Computed values

According to MACE-MPA-0 (machine-learned potential), SiO2 (I41/amd) has an energy relative to the P41212 structure of 265.5 meV/atom.
According to DFT (PBEsol), trigonal Al<sub>2</sub>W<sub>3</sub>Hf<sub>3</sub>C<sub>4</sub> (P3m1, #156) has a density of 12.44 g/cm³, a mean distance to the nearest neighbour of 2.272 Å, a lattice constant a of 3.106 Å, a lattice constant c of 19.00 Å and a mean distance from the Hf site to its first shell of neighbours of 2.253 Å.